Simulation summary

compound, symmetry, functional, remark, conduction-band effective mass [m0]
Cd2GeSiAs2P2, C2, DFT-r2SCAN, -, 0.10
AlInGa2O6, Cm, r²SCAN+D3(BJ), -, 0.28
BaSrC2O6, P21/m, DFT-r2SCAN, -, 0.81
orthorhombic HfTi₂Fe₃Al₆ intermetallic, "Imm2, orthorhombic", DFT-HSE06, doubtful, 0.58
Sr2ZnO3, Immm, MGGAC, -, 0.37
rhombohedral Sc₂InYN₄ (scandium indium yttrium nitride), "R3̄m, rhombohedral", DFT (LDA), -, 0.38
orthorhombic ordered Mg₀.₇₅Zn₀.₂₅Se, "Amm2, orthorhombic", vdW-DF2, -, 0.15
orthorhombic ordered Ga₀.₆₂₅Al₀.₃₇₅Sb, "Amm2, orthorhombic", TM, doubtful, 0.14
triclinic Al₂SeSCl₂, "P1̄, triclinic", vdW-DF-cx, doubtful, 0.49
tetragonal Sr₂PBr, "I4₁/amd, tetragonal", optB88-vdW, -, 0.21
monoclinic BiRhI₆ (bismuth rhodium iodide), "C2, monoclinic", rVV10, -, 0.98
Mg2CdZnS4, Cm, DFT-PBEsol, -, 0.21